* WC-type molybdenum phosphide, ruthenium-on-molybdenum substitution, 1 in 27: HSE06 (remark: doubtful) energy of substitution 0.76 eV
* AgHS (space group C2/m), selenium-on-sulfur substitution, 1 in 16: r²SCAN+D3(BJ) energy of substitution 0.37 eV